Computed values

Crystal; Symmetry; System; Functional; Remark; Result
NaCrN2; I-42d; +1.6% biaxial strain in the (001) plane, other dimensions held; GGA-PBE; -; "DOS within ~0.2 eV of E_F 0.384 states/eV per atom; DOS spin polarization near E_F 52.52 %; largest atomic spin magnetic moment 1.059 μ_B; E_strain 3.009 meV atom⁻¹; average in-plane stress (tensile positive) 2.344 GPa"
SeTeZr; P3m1; -; DFT-LDA; -; "DOS within ~0.2 eV of E_F 0.268 states/eV per atom; mean Fermi speed 4.258 10⁵ m/s; G_VRH 25.68 GPa; polycrystalline Young's modulus (Hill) 62.58 GPa; elastic constant C11 92.70 GPa; elastic constant C12 20.41 GPa"
PtMoTe4; P2/m; -; rev-vdW-DF2; -; DOS within ~0.2 eV of E_F 0.688 states/eV per atom
N3NbZr2; Immm; -; GGA-PBE; -; DOS within ~0.2 eV of E_F 0.358 states/eV per atom
LiPdPt6; P4/mmm; -2% uniaxial strain along [001]; GGA-PBE; -; "DOS within ~0.2 eV of E_F 1.067 states/eV per atom; E_strain 2.745 meV atom⁻¹; uniaxial stress (tension positive) -2.927 GPa"
GePd2Si; Pmc2_1; -; RPBE; -; DOS within ~0.2 eV of E_F 0.276 states/eV per atom
α-Pt2Si; -; -; LDA+SOC; -; "DOS within ~0.2 eV of E_F 0.256 states/eV per atom; mean Fermi speed 9.610 10⁵ m/s"
Nb3VC2N2; Cm; +2% uniaxial strain along [001]; GGA-PBEsol; -; "DOS within ~0.2 eV of E_F 0.555 states/eV per atom; E_strain 4.597 meV atom⁻¹; uniaxial stress (tension positive) 7.182 GPa"
CoNiSn; P3m1; -; DFT-LDA; -; "DOS within ~0.2 eV of E_F 0.921 states/eV per atom; largest atomic spin magnetic moment 0.001 μ_B"
fluorite-type PtAl2; Fm-3m; -; GGA-PBE; -; "DOS within ~0.2 eV of E_F 0.400 states/eV per atom; mean Fermi speed 9.823 10⁵ m/s"
Ba2O6PbRu; P4/mmm; -; GGA-PBE; doubtful; "DOS within ~0.2 eV of E_F 0.150 states/eV per atom; DOS spin polarization near E_F -13.24 %; largest atomic spin magnetic moment 1.998 μ_B"
Cl2InP2V; P-6m2; -; DFT-LDA; -; DOS within ~0.2 eV of E_F 0.730 states/eV per atom
In; Fm-3m; -; revPBE; -; "DOS within ~0.2 eV of E_F 0.468 states/eV per atom; mean Fermi speed 13.93 10⁵ m/s"
LiPSe2; P4/mmm; -; WC; doubtful; DOS within ~0.2 eV of E_F 0.253 states/eV per atom
AsFe2Li2P; P4mm; -0.75% uniaxial strain along [001]; GGA-PBEsol; -; DOS within ~0.2 eV of E_F 0.567 states/eV per atom
NiCu2Zn; P4/mmm; -; DFT-LDA; -; DOS within ~0.2 eV of E_F 0.266 states/eV per atom
TaW2; Fmmm; -1.2% uniaxial strain along [001]; GGA-PBE; -; "DOS within ~0.2 eV of E_F 0.446 states/eV per atom; mean Fermi speed 7.699 10⁵ m/s"
AsLiPb; P4_2/mmc; -; r²SCAN; -; DOS within ~0.2 eV of E_F 0.180 states/eV per atom
B2 TiCu; Pm-3m; -; DFT-LDA; -; "DOS within ~0.2 eV of E_F 1.538 states/eV per atom; mean Fermi speed 2.281 10⁵ m/s; DOS spin polarization near E_F 4.46 %; largest atomic spin magnetic moment 0.292 μ_B; energy relative to the P-6m2 phase -124.3 meV atom⁻¹"
Cu3Ag3Sn2; P4mm; -; r²SCAN; doubtful; DOS within ~0.2 eV of E_F 0.311 states/eV per atom
O4SnW; P4/mmm; +1.2% biaxial strain in the (110) plane; GGA-PBE; -; "DOS within ~0.2 eV of E_F 0.648 states/eV per atom; average in-plane stress (tensile positive) 5.940 GPa"
GeNiPt3Si3; Pm; +0.75% shear strain between [001] and [010]; GGA-PBEsol; -; "DOS within ~0.2 eV of E_F 0.281 states/eV per atom; E_strain 0.213 meV atom⁻¹; shearing stress 0.620 GPa"
Co4Ir2TaW; Amm2; -; GGA-PBE; -; "DOS within ~0.2 eV of E_F 0.653 states/eV per atom; DOS spin polarization near E_F 12.28 %; largest atomic spin magnetic moment 0.679 μ_B"
NiRuSi3; I4mm; -; GGA-PBE; -; "DOS within ~0.2 eV of E_F 0.617 states/eV per atom; free-carrier plasma energy averaged over all directions 3.828 eV; bare in-plane plasma frequency ω_p,ab 4.081 eV; intraband plasma energy for polarisation parallel to the c axis 3.264 eV; ⟨ρλ⟩ (orientational average) 14.62 10⁻¹⁶ Ω m²; in-plane ρ_0 × λ (⊥ c) 12.64 10⁻¹⁶ Ω m²"
GeSiSn; Imm2; +1.6% biaxial strain in the (100) plane, other dimensions held; GGA-PBE; -; "DOS within ~0.2 eV of E_F 0.094 states/eV per atom; E_strain 5.495 meV atom⁻¹; average in-plane stress (tensile positive) 1.985 GPa"
GeNiSiTa; Pm; -; PW91; -; DOS within ~0.2 eV of E_F 0.423 states/eV per atom
HfSe4V; -; ultrathin sheet, +1% uniaxial strain along a shortest lattice vector; GGA-PBEsol; -; "DOS within ~0.2 eV of E_F 0.475 states/eV per atom; DOS spin polarization near E_F 76.37 %; largest atomic spin magnetic moment 1.139 μ_B; E_strain 0.696 meV atom⁻¹; 2D uniaxial stress σ (positive in tension) 0.644 N/m"
Co3Ga3MnPb; R3; -; optB88-vdW; doubtful; "DOS within ~0.2 eV of E_F 0.424 states/eV per atom; DOS spin polarization near E_F -9.96 %"
CHf2N3Zr2; R3m; +1% uniaxial strain along [0001]; GGA-PBEsol; -; "DOS within ~0.2 eV of E_F 0.280 states/eV per atom; E_strain 1.264 meV atom⁻¹; uniaxial stress (tension positive) 3.638 GPa"
TiTaSiGe; Pmmm; -; DFT-LDA; -; DOS within ~0.2 eV of E_F 0.479 states/eV per atom
Ge2Si2VW; P4mm; -; r²SCAN; -; DOS within ~0.2 eV of E_F 0.318 states/eV per atom
MoSi6W2; Fmmm; -0.8% uniaxial strain along [010]; GGA-PBE; doubtful; DOS within ~0.2 eV of E_F 0.084 states/eV per atom